theta-aluminum oxide, point defect V_Al, charge +2, spin 3/2, on the Al site with 4 O at a mean 1.77 Å, about C1 symmetry, nucleus: O with 3 Al at 1.76 to 1.84 Å, 7.68 Å from the atom with the most spin; PBEsol on HSE06 geometries (remark: a lower, rearranged state exists; the state is in doubt; the ground state is unsure); isotropic hyperfine interaction with the oxygen-17 nucleus -2.46 MHz; ¹⁷O dipolar hyperfine coupling T (A∥ = a_iso + 2T) -2.65 MHz; ¹⁷O NQCC 3.45 MHz; spin-up minus spin-down electron count in the atom's Voronoi cell 0.047 electrons
e + BHBr2 → H + BBr2+ + 2e (dissociative ionization, gas phase); B2GP-PLYP-D3(BJ)//ωB97X-D3(BJ) (remark: not checked against measurements); thermochemical onset at 0 K 11.39 eV
amorphous SiO2 of low density, one Ne atom, at one cell's bottleneck, centred 3.08 Å from the nearest atom of the undisturbed glass, closest contact Ne to O 3.08 Å; transition-state theory on r2SCAN+rVV10 (remark: not checked against measurements; the glass is a bond-switching model; may be far too high, as there is hardly a barrier; the barrier is only a lower bound for its path; a lower path may be missing; the top is approximate, as no saddle converged; uncertain by an order of magnitude or more; a real film may be far more permeable); log_10 of the 25 °C dilute-gas permeability through that cell, expressed in mol s⁻¹ m⁻¹ Pa⁻¹ -11.4; log_10 of the 200 °C dilute-gas permeability through that cell, expressed in mol s⁻¹ m⁻¹ Pa⁻¹ -11.8; log_10 of the 400 °C dilute-gas permeability through that cell, expressed in mol s⁻¹ m⁻¹ Pa⁻¹ -12.0; log_10 of the 900 °C dilute-gas permeability through that cell, expressed in mol s⁻¹ m⁻¹ Pa⁻¹ -12.1
EtSH adsorbed on Si0.5Ge0.5(100)-(2×1), with one Cl on each dimer atom, coverage 0.82 per nm², intact; r2SCAN+rVV10 (remark: one random arrangement of the alloy); Bader net charge on the adsorbed molecule or its fragments 0.01 e; vacuum level shift ΔE_vac due to adsorption 0.25 eV
gas-phase dissociative electron attachment e⁻ + GaMe(tBu) → GaMe + tBu⁻; r2SCAN-D4//ωB97X-D3(BJ) (remark: not checked against measurements); thermochemical onset at 0 K 1.16 eV
bare Ru(0001), reaction W(CO)5* → W(CO)4* + CO* (further dissociation; following W(CO)6 → W(CO)5* + CO*; the grafted W is bonded to four Ru of the surface), 1.01 nm² cell; r2SCAN+rVV10 (remark: the saddle may be that of another motion); zero-point correction to the activation barrier (from an intermediate) 0.01 eV
Cu substituting for Mo at the (112)[1-10] symmetric tilt grain boundary in C11b MoSi2, one solute atom per 0.82 nm²; PBEsol (remark: not checked against measurements); ΔW_sep per solute atom (Rice-Wang), solute at the most stable site of either fracture surface, negative for embrittlement -2.12 eV
reaction Mo(CH2CHCH2)Cp(CO)2* → Mo(CH2CHCH2)Cp(CO)* + CO* on Mo(110) precovered with 1.7 (Cp) per nm², lateral cell area: 1.75 nm²; RPBE//rev-vdW-DF2 (remark: an adsorbed state may be short-lived); forward activation barrier from the adsorbed reactant 0.46 eV
scandium trialuminide (Al3Sc) (space group #221), palladium on the scandium sublattice at an SISF on (111), R = 1/3[-1-12]; RPBE on r2SCAN geometries (remark: not checked against measurements; the reference site may not be converged; a lower structure may be missing); ΔE_seg (site adjacent to the fault plane, nearest position, negative = segregation favored) -0.327 eV
hydrogen transfer from adsorbed CHCHC to the N-terminated ε-TaN(10-11) surface to form adsorbed CHCC; RPBE//rev-vdW-DF2 (remark: a much lower path may exist); forward activation barrier from the adsorbed reactant 1.66 eV
amorphous InGaZnO4 of low density (5.53 g/cm³), O atom (bonded to 1 In and 2 Ga at 1.83 to 2.22 Å), defect-free, quenched sample 1; r2SCAN with semicore states (remark: such values missed their lab check; a learned potential made the glass); ¹⁷O quadrupolar coupling constant C_Q 4.15 MHz
nitrogen-on-oxygen substitutional defect in amorphous indium-gallium-zinc oxide (In:Ga:Zn molar ratio of 4:2:3), site: O, original bonds: O–In 2.05 Å, O–In 2.10 Å, O–In 2.11 Å; HSE06 (remark: a learned potential made the glass; not checked against measurements, and a related check on crystals missed; the RPA puts such levels lower in energy; one site in one model); (+1/−1) charge transition level below the CBM 0.63 eV
lutetium monosilicide (LuSi) (space group #63), stoichiometric composition; r2SCAN + transition-state theory with r2SCAN vibrations (remark: this method missed its lab check on diffusion in compounds; a lower path may exist); Arrhenius activation energy of the a-axis net-transport diffusion coefficient (not the tracer one) of Lu at 300 °C 4.40 eV; base-10 logarithm of the net-transport diffusion coefficient of lutetium along [100], as distinct from its tracer value, in cm²/s at 100 °C -59.9; base-10 logarithm of the net-transport diffusion coefficient of lutetium along [100], as distinct from its tracer value, in cm²/s at 300 °C -39.2; base-10 logarithm of the net-transport diffusion coefficient of lutetium along [100], as distinct from its tracer value, in cm²/s at 400 °C -33.5; D0 of Lu along the a axis for net transport (not tracer diffusion) 0.3 cm²/s; ΔV* for Lu diffusion ∥ a (net transport, not tracer) 1.25 atomic volumes
ScF3(100) surface at a six-coordinate site, reaction ScCl* + 2 F* → Sc vacancy + ScF2Cl(g) at a top Sc atom (originally bonded to 6 F), A = 1.62 nm² per surface cell; RPBE//r2SCAN+rVV10 (remark: not checked against measurements; includes a rearrangement of the surface; the vacancy's form may be peculiar to r2SCAN+rVV10); energy to desorb the etch product 4.01 eV
wurtzite AlN with 16.7% Sb on the cation sublattice, no applied stress, one SQS realization with cell contents Al40Sb8N48, uniformly poled (one domain); r2SCAN (remark: not checked against measurements); e33 piezoelectric coefficient 0.85 C/m²; e31 piezoelectric coefficient -0.05 C/m²; e15 piezoelectric coefficient -0.06 C/m²; effective piezoelectric stress coefficient e31,f of a clamped film -0.30 C/m²
SiC (polytype 3C, space group F-43m, dopant Bi, Si-site dopant occupancy 3.12%, concentration 1.5×10²¹ cm⁻³), regularly spaced neutral dopants, constrained to the pristine r2SCAN cell, no SO coupling; TASK on r2SCAN geometries (remark: not checked against measurements); electron Fermi energy (EF − Ec) from the unperturbed host band structure at the same carrier concentration 0.688 eV; Fermi-level DOS of the undoped crystal in the rigid-band approximation (RBA) at the same electron density n 3.7e+21 per eV per cm³
hcp cobalt (space group #194), Ru_Co–V_Co, lowest-energy structure on the migration pathway; RPBE (remark: a rival form or path lies close; this method missed its lab check); relaxation volume 0.8 Å³
Cl-substituted β-Si3N4(10-10) (4.5 N nm⁻² removed from the bare surface, 3 Cl added per N removed), A = 1.32 nm² per surface cell; HSE06//r2SCAN+rVV10 (remark: a rebuilt layer, which a real surface needn't reach); VBM of the upper half of the slab vs. vacuum -7.96 eV; E_LUMO − E_vac for the upper half of the slab -2.23 eV
amorphous In-Ga-Zn oxide (In:Ga:Zn = 2:1:1), Ga atom (bonded to 4 O; 3.34 Å from the defect) at an O vacancy holding one H (charge +1; as H on metal; the missing O was bonded to 1 In, 1 Ga and 1 Zn; nearest metals Ga at 1.8 Å, In at 2.3 Å, Zn at 2.6 Å, Ga at 3.3 Å and Zn at 3.5 Å); r2SCAN (remark: such values missed their lab check; a learned potential made the glass); NQCC C_Q for Ga-71 16.6 MHz; asymmetry parameter η of the electric field gradient tensor 0.42
gas-phase dissociation RhMeF2⁺ → RhMeF + F⁺; ωB97M-V//ωB97X-D3(BJ) (remark: not checked against measurements); energy of dissociation at 0 K 11.36 eV
indium(III) phosphide (InP) (space group #216), under [211] uniaxial tensile stress; r2SCAN (remark: this method missed its lab check); ideal tensile strength (first maximum of the true stress) 12.7 GPa; ratio of theoretical strength to Young's modulus (σth/E) 0.138
Co(0001)/w-GaN(0001)/Co(0001) junction in short circuit, 8 cation planes thick, hcp Co strained to fit the film, abrupt single-domain model, planes counted from the interface that the polarization points away from; r2SCAN+rVV10 (remark: not checked against measurements; an electrode reconstructed); average cation Bader charge in cation layer 7 1.61 e; average cation Bader charge in cation layer 8 1.29 e
clean InN(11-20), reaction Mg(C5H5)2(g) → MgC5H5* + C5H5* (dissociative adsorption; MgC5H5 goes to the N atom and C5H5 to the In atom) at two bonded surface atoms (bare In and bare N), 1.40 nm² cell; r2SCAN+rVV10 (remark: not checked against measurements); reaction energy relative to the separated reactants, product at the best site found -1.46 eV
GaN (space group P63mc), wurtzite structure, in compression along [0001], other stresses relaxed; r2SCAN; ε_trans along [2-1-10] at ε_axial = −12% 3.4 %; ε_trans along [2-1-10] at ε_axial = −12.8% 3.8 %; ε_trans along [2-1-10] at ε_axial = −14% 4.3 %; ε_trans along [2-1-10] at ε_axial = −16% 5.4 %